Simulation summary

Formula & Symmetry & Functional & Bulk modulus B [GPa] \\
\hline
Sc2GeO5 & C2/c & r2SCAN meta-GGA & 154 \\
CaGa & Cmcm & r2SCAN+rVV10 & 40 \\
antiperovskite Ni3CuN & - & r2SCAN meta-GGA & 219 \\
BaPt2 & Fd-3m & r2SCAN meta-GGA & 116 \\
Ba5Hf4S13 & I4/mmm & r2SCAN+rVV10 & 75 \\
CaY2Te4 & Pnma & r2SCAN meta-GGA & 43 \\
As3TeSe2 & P-3m1 & r2SCAN+rVV10 & 41 \\
SrGeSe2 & Pmc21 & r2SCAN+rVV10 & 43 \\
Li2SnSe3 & Cmc21 & r2SCAN+rVV10 & 31 \\
Cs2PtS2 & Immm & r2SCAN+rVV10 & 40 \\
La4Pb2O & I4/mmm & r2SCAN meta-GGA & 60 \\
Ga3Se4 & Fd-3m & r2SCAN meta-GGA & 64 \\
Ti3Zn2Ga & Cmmm & r2SCAN meta-GGA & 118 \\
spinel Y2CdSe4 & - & r2SCAN+rVV10 & 60 \\
LiAlGeTe4 & I-4 & r2SCAN+rVV10 & 26 \\
Sr2Zn7Al & P-4m2 & r2SCAN meta-GGA & 57 \\